DFT results

formula, symmetry, system, method, remark, result
addition of neutral NH3 to [Sb(OH)3] yielding [Sb(NH3)(OH)3] in aqueous medium, -, -, r²SCAN-D4/SMD//B3LYP-D4 with no outer waters, "not checked against measurements, and ωB97M-V/SMD's mean absolute error on binding constants is 8.1 log units", log_10 K (25 °C) -1.4
polar orthorhombic (Pca21) Hf0.5Zr0.5O2 with Fe on 6.25% of the cation sites and compensating vacancies on 1.56% of the O sites, -, "zero stress, single Hf15Zr15Fe2O63 SQS cell, homogeneous polarization switching with polar and spacer layers interchanged", DFT-PBEsol, the same calculation in r2SCAN+rVV10 missed its lab check; another path to the same state is lower; real films switch at far lower fields, "intrinsic switching field from the maximum slope of the energy path, forward 14.7 MV/cm; backward intrinsic coercive field (maximum-slope estimate from the switching path) 12.8 MV/cm"
gas-phase dissociation Mo(NtBu)(NH2)2 → Mo(NtBu)(NH2) + NH2, -, -, ωB97M-V//ωB97X-D3(BJ), not checked against measurements; a ground state's spin is unsure, bond dissociation energy at 0 K 3.50 eV
F on O's site in amorphous InGaZnO4 (cooled at 3 K/ps), -, "at an O site originally bonded to Zn at 1.99 Å, In at 2.03 Å, In at 2.05 Å, Fermi level at the conduction band minimum, against ½F2 and ½O2", DD-PBE0, "a learned potential made the glass; not checked against measurements; one site in one model; the ion has left its site, so it's more like an interstitial near a neutral vacancy", defect formation energy E^f[X^q] for q = -1 -0.12 eV
amorphous Al2O3 with 7.2×10¹⁴ OH/cm², -, "reaction O-H* + MoCl5 → O-MoCl4* + HCl at a full inhibitor layer of acetic acid (bound by AcOH + OH* → C2H3O2* + H2O; 5.4 per nm²), 1.11 nm² surface unit cell", rev-vdW-DF2//r²SCAN+rVV10, "not checked against measurements; a higher saddle may lie on the way; a surface atom is drawn up, over an unknown barrier; an unconfirmed saddle; one patch of a glass that a learned potential made; other bonds change too; the reference layer relaxed to a lower form; the slab has a lower form", "E_TS relative to the separated reactants 1.77 eV; E_TS − E_IS, with the adsorbed state as initial state (IS) 2.71 eV; E_TS(inhibited) − E_TS(uninhibited), each at its best site 2.79 eV"
the reaction Ti(N(CH3)2)(Cp)* → Ti(N(CH3)2)* + (Cp)* on Si-terminated TiSi(210) (axes b < c < a), -, -, rev-vdW-DF2, -, "Ti-C bond length in the transition state (breaking bond) 3.43 Å; absolute value of the transition-state imaginary frequency, frozen slab 60 cm⁻¹; net atomic Bader charges summed over the adsorbate in the transition state -0.09 e; ΔZPE‡ (forward) -0.08 eV"
RhSi, Pnma, "O bound to the Rh vacancy, O coordinated by 3 Si", RPBE on rescaled r²SCAN geometries, not checked against measurements, "binding energy of interstitial oxygen to the vacancy excluding ZPE (positive for attraction) 2.79 eV; E_b(O–vacancy) for interstitial O (positive = bound, incl. r²SCAN ZPE) 2.78 eV"
amorphous SiO2 with 4.1 OH per nm², -, "Cl atom (in C3H7ClSi; bonded to Si; accepting an H bond from O) of the adsorbed product of the step O-H* + O-Si(nPr)Cl2* → (O)2Si(nPr)Cl* + HCl (earlier: Si(nPr)Cl3 binds at O-H and loses Cl as HCl), coverage 0.69 per nm²", HSE06 ΔSCF on r²SCAN+rVV10 geometries, "its lab check passed, but had no case like this; one small patch, and a learned potential made the glass; the surface is metastable, as it has a lower form; the product may have lower forms", "Cl 2p3/2 BE (vs. E_vac of the adsorbate-free surface, one-point calibration to experiment) 206.01 eV"
reaction Si(CH3)2(N(C(CH3)(NCH(CH3)2))(CH(CH3)2))* → Si(CH3)(N(C(CH3)(NCH(CH3)2))(CH(CH3)2))* + CH3* on Cu(111), -, -, optB88-vdW//rev-vdW-DF2, not checked against measurements, reaction energy for separately adsorbed reactants and products 0.91 eV
MoHOCl3* + H* -> MoOCl3* + H2* on Mo (110), -, -, optB88-vdW//rev-vdW-DF2, "the same calculation in rev-vdW-DF2 missed its lab check; only an estimate, as no saddle converged", energy barrier measured from the isolated adsorbed reactants 0.93 eV
Co, P6_3/mmc, "decohesion at a (0001) layer of interstitial hydrogen atoms, H coverage 6.37 atoms nm⁻² or 1 per 3 primitive 1×1 cells, no net cell charge, cleavage through a 1.98 Å interlayer gap", DFT-PBEsol, -, largest local moment μ_max for a cleavage gap opened by 0.25 Å without relaxation 1.64 μ_B; largest local moment μ_max for a cleavage gap opened by 0.45 Å without relaxation 1.69 μ_B; largest local moment μ_max for a cleavage gap opened by 0.52 Å without relaxation 1.70 μ_B; largest local moment μ_max for a cleavage gap opened by 0.65 Å without relaxation 1.72 μ_B; largest local moment μ_max for a cleavage gap opened by 0.9 Å without relaxation 1.74 μ_B; largest local moment μ_max for a cleavage gap opened by 1.4 Å without relaxation 1.76 μ_B
"Ge(110), with one H on each top Ge atom", -, "etch step (*Ge)(*GeH)2GeH + HF(g) → (*Ge)(*GeH)GeHF + *GeH2 (HF breaking the Ge-Ge chain bond), 1.36 nm² cell", r²SCAN+rVV10, "its k-points omit Γ, so the gap may be too wide", pre-reaction highest occupied energy level of the slab with respect to vacuum -4.97 eV; LUMO level of the slab before the etch step (E_vac = 0) -2.84 eV